Simulation summary

angelellite (Fe4O3(AsO4)2) [P-1]
functional: r²SCAN+U
remark: without LO-TO splitting
ω_max(Γ): 867 cm⁻¹

Pb7Br2F12 [P-6]
functional: r2SCAN meta-GGA
remark: has imaginary modes; without LO-TO splitting
ω_max(Γ): 351 cm⁻¹

Ba2MnB6O12 [R-3]
functional: r²SCAN+U
remark: without LO-TO splitting
ω_max(Γ): 1539 cm⁻¹

CsPHSe3 [C2/m]
functional: r²SCAN+rVV10
remark: has imaginary modes; without LO-TO splitting
ω_max(Γ): 834 cm⁻¹

Heusler MgNi2Sn
functional: r2SCAN meta-GGA
remark: without LO-TO splitting
ω_max(Γ): 289 cm⁻¹

BaZnAlF7 [P21/c]
functional: r2SCAN meta-GGA
remark: without LO-TO splitting
ω_max(Γ): 649 cm⁻¹

Na3Sr3GaP4 [P63mc]
functional: r²SCAN+rVV10
remark: without LO-TO splitting
ω_max(Γ): 308 cm⁻¹

BaSr3O4 [Cmmm]
functional: r2SCAN meta-GGA
remark: without LO-TO splitting
ω_max(Γ): 442 cm⁻¹